Simulation summary

| Compound | Space group | Case | Method | Computed smallest direct gap [eV] |
|---|---|---|---|---|
| In₄AlP₄Sb | Imm2 | with the lattice vectors of In₄AlAs₄Sb | HSE06 | 0.605 |